First-principles data

Compound & Symmetry & Case & Theory & Result \\
\hline
Nb3Co3C & Fd-3m, cubic & - & r²SCAN & energy of the cheapest swap of two unlike atoms 1.40 eV \\
Hf2Mn3Ir & R-3m, rhombohedral & - & r²SCAN & energy of the cheapest swap of two unlike atoms 0.48 eV \\
LaZnGa & P6_3/mmc, hexagonal & - & r2SCAN+rVV10 & formation energy -0.60 eV/atom \\
CdZn4Te4S & Imm2, orthorhombic & - & the study of doping limits (r2SCAN+rVV10, against HSE06's band edges) & n-type doping limit below the conduction-band bottom 0.17 eV; p-type doping limit above the valence-band top -0.55 eV; lower doping limit -0.55 eV \\
NaCu3Sb2(201) surface & C2/m, monoclinic & - & r²SCAN & surface energy 0.36 J/m2 \\
ordered Ga0.25Al0.75Sb & P-43m, cubic & substitutional Co on the Al site & r2SCAN+rVV10, against HSE06's band edges & defect's acceptor level, above the valence-band top 0.06 eV; defect's deepest level, from the nearer band edge 0.06 eV \\
RaLaAlO4 & P2_12_12_1, orthorhombic & - & a fit to the RPA's screening (on r2SCAN's bands) & inverse range of the screening 1.40 Å⁻¹ \\
Ir4Al3Si & I4/mmm, tetragonal & - & r²SCAN & calculated band gap 0.00 eV \\